First-principles data

[GGA-PBEsol] Rh (#225), rhodium divacancy (remark: the same calculation in r2SCAN missed its lab check on diffusion in compounds, but not in pure metals): migration energy = 1.00 eV, activation energy for diffusion, including defect formation and migration = 5.06 eV, E_m relative to the lowest metastable minimum on the path = 0.92 eV